Computed values

With r2SCAN+rVV10, we obtain for one CO2 molecule in a-SiO₂ after densification (at one cell's bottleneck, in a ring of 9 Si and 9 O atoms, centred 1.87 Å from the nearest atom of the undisturbed glass, closest contact O to O 2.25 Å) (remark: the glass is a bond-switching model) a hop distance over the barrier of 2.7 angstrom, a max. net displacement of a matrix atom in the diffusion jump of 0.6 angstrom, an E_TS − E(shallower site) for that single hop at coarser settings of 0.62 eV and an E_m of that single hop from its lower-energy site (coarser settings) of 1.88 eV. Calculations on HBr/a-InGaZnO₄ (coverage 1.7 nm⁻², clean starting surface) (1.16 nm² cell) with r2SCAN+rVV10 (remark: a rebuilt layer, which a real surface needn't reach; from a provisional projection; one patch of a glass that a learned potential made) yield a ⟨ICOHP⟩ of H–O bonds, added H bound to 1 O of -9.20 eV and an ICOBI bond index of the H–O bonds, averaged over added H with O coordination number 1 of 0.77.